compound, case, method, remark, H-C distance at the transition state (a bond that the reaction forms) [Å], Hf-O distance at the transition state (a bond that the reaction forms) [Å], O-H distance at the transition state (a bond that the reaction breaks) [Å], lower bound on the transition state's imaginary frequency [cm-1]
methylated a-SiO2 (SiOCH model) with 2.8 Si-CH3 and 1.4 OH per nm², "reaction O-H* + HfCpCl3 → O-HfCl3* + CpH (HfCpCl3 = trichloro(cyclopentadienyl)hafnium), 1.45 nm² supercell", r²SCAN+rVV10, one patch of a glass that a learned potential made; the slab may have a lower form, 1.37, 2.13, 1.28, 1047